First-principles data

Task: estimate the r²SCAN+rVV10 with HSE06 band edges result for the RuS$_2$(100) (Pa$\bar{3}$)/La$_2$O$_2$S(01$\bar{1}$1) (P$\bar{3}$m1) heterointerface.
Answer: barrier height for holes going from the film to the substrate 0.514 eV and barrier height for electrons going from the substrate to the film -1.82 eV